{"formula": "AlBNSb", "sg": "P3m1", "xc": "LAK", "ΔE_f [eV atom⁻¹]": -0.17}
{"formula": "HfSnSi₂O₈", "sg": "P3, trigonal", "xc": "r²SCAN", "remark": "doubtful: it includes the strain energy of another functional's geometry", "ΔE_f [eV atom⁻¹]": -2.72}